Calculated properties

| Compound | Space group | Method | Result |
|---|---|---|---|
| PbGe<sub>2</sub>Se<sub>2</sub>S | Ama2 | r2SCAN+rVV10 | formation enthalpy -0.35 eV per atom |
| Ni3Si7P10 | Pmm2 | r²SCAN | volume 17.3 Å³ per atom |